Calculated properties

Formula; Symmetry; Method; Result
C₆H₄Cl₂CuN₂S; P2₁/m, no. 11; r²SCAN+rVV10; "mean phonon frequency (Cu) 169 cm-1; mean phonon frequency (C) 861 cm-1; mean phonon frequency (N) 683 cm-1; mean phonon frequency (H) 1656 cm-1; mean phonon frequency (S) 358 cm-1; mean phonon frequency (Cl) 163 cm-1"
MgV4O9; P4/n; r²SCAN+U; "mean phonon frequency (Mg) 193 cm-1; mean phonon frequency (V) 362 cm-1; mean phonon frequency (O) 448 cm-1"